Computed values

mBJ gives S substituting for P in Al2AsP [P-4m2] (25% S) a computed widest gap near the Fermi level of 1.812 eV and a computed gap between filled and empty levels of 0.000 eV. DFT-PBE predicts that ZrTa₂C₃ [P3̄m1, no. 164] has a density of states within about 0.4 eV of the Fermi level of 0.300 states/eV per atom.